Computed values

| formula | space group | system | theory | computed direct gap Eg,dir [eV] |
|---|---|---|---|---|
| K₂SrPbGe₂O₇ | P3 | - | DFT (r2SCAN) | 3.811 |
| AgZnGaSe₃ | Cm | [010] axis strained by +1.5%, remaining dimensions unchanged | MGGAC | 1.158 |